When N on O's site near the interface of amorphous HfO2 on amorphous In2O3 (5.5 Å into the amorphous In2O3 from interface 1) is calculated with r²SCAN (remark: one site in one model; shallow levels aren't counted; includes a wider rearrangement of the stack; a lower state of another sort isn't counted), the energetically favored charge state with the Fermi level at the top of the valence band of amorphous In<sub>2</sub>O<sub>3</sub> is 7 e and the stable charge state with the Fermi level at the conduction band minimum of a-In<sub>2</sub>O<sub>3</sub> is 5 e.